Compound	Space group	Case	Theory	Result
Co₃Al₂B₂	Cmmm, #65	(100) slab, d_slab = 7.3 Å	vdW-DF-C09	density of states within about 0.2 eV of the Fermi level 0.724 states/eV per atom; spin polarisation near the Fermi level -17.01 %; largest spin moment on one atom 1.102 μB
Ba₂SnBiO₆	Fm-3m, #225	Pb substituting for Bi, 1 out of 4	DFT (PBEsol)	density of states within about 0.4 eV of the Fermi level 0.088 states/eV per atom